First-principles data

When MoF6 adsorbed on OH-terminated monoclinic HfO2(-111) (2.3 terminal and 2.3 bridging OH nm⁻²) (cell footprint 1.31 nm²) is calculated with transition-state theory on HSE06-D3(BJ)//r2SCAN+rVV10 (remark: not checked against measurements; includes a rearrangement of the surface; the adsorbed molecule has a nearly broken bond; the reference surface relaxed to a lower form), the Arrhenius activation energy for molecular desorption (250 °C) is 2.43 eV, the log10[k_des,mol (s⁻¹)] at 150 °C is -10.1, the log10[k_des,mol (s⁻¹)] at 250 °C is -4.6, the log10[k_des,mol (s⁻¹)] at 350 °C is -0.9 and the log10[k_des,mol (s⁻¹)] at 450 °C is 1.8.
When the reaction Hf(NMe2)4 → C8H23HfN4* + H* (by C-H scission; Hf(NMe2)4 = tetrakis(dimethylamido)hafnium) at a full inhibitor layer of pinacolborane (bound by HBpin → BC6H12O2* + ½ H2; 2.7 per nm²), less one molecule per cell, on bare W(110) (1.48 nm² cell, gas at 10 Pa) is calculated with transition-state theory on rev-vdW-DF2//r2SCAN+rVV10 (remark: not checked against measurements; other bonds change too; with estimated vibrations), the log10(k_rev/s⁻¹) at 250 °C is 0.3.
When the reaction [C6H8]H* + RuO4 → [C6H8]ORuO2(OH)* at a full inhibitor layer of 1-hexyne (bound by BuCCH → C6H9* + ½ H2; 6.3 per nm²) on bare Ru(0001) (1.57 nm² cell) is calculated with r2SCAN+rVV10 (remark: not checked against measurements; an unconfirmed saddle; the adsorbed precursor is ionized, so this holds only at about one per cell), the ETS − EIS, with the adsorbed state as initial state (IS) is 1.30 eV.
We ran optB88-vdW//r2SCAN+rVV10 on the reaction MoCl5 → MoCl4* + Cl* at a full inhibitor layer of 1,2-ethanedithiol (bound by ethanedithiol → C2H5S2* + ½ H2; 3.4 per nm²) on bare TiN(100) slab (cell footprint 1.78 nm²) (remark: not checked against measurements; other bonds change too; the inhibitors move aside, over an unknown barrier; the reference layer relaxed to a lower form) and found that its final-state energy with products adsorbed, relative to reactants at infinite separation is -2.52 eV.
When the reaction Co(C5H5)* + H2 → CoH(C5H5)* + H* (with that H on an atom that held the fragment) on methylated amorphous SiO2 (a model of SiOCH), with 2.8 Si-CH3 and 1.4 OH per nm², carrying the product of O-H* + CoCp2 → O-Co(C5H5)* + CpH (cell footprint 1.45 nm²) is calculated with r2SCAN+rVV10 (remark: one patch of a glass that a learned potential made; the precursor's own reaction is doubtful; the slab may have a lower form), the Bader charge on the reacting O atom in the transition state is -1.44 e and the Bader charge on the reacting Co atom in the transition state is 0.81 e.
We ran optB88-vdW//r2SCAN+rVV10 on the reaction [CHO2]* + Ru(tmm)(CO)3 → [CHO2]Ru(tmm)(CO)2* + CO (Ru(tmm)(CO)3 = tricarbonyl(trimethylenemethane)ruthenium) at a full inhibitor layer of HCOOH (bound by HCOOH → CHO2* + ½ H2; 6.7 per nm²) on clean Cu(111) surface (cell footprint 1.48 nm²) (remark: not checked against measurements; an unconfirmed saddle) and found that its transition-state energy relative to the separated reactants is 1.06 eV and its ETS − EIS, with the adsorbed state as initial state (IS) is 1.68 eV.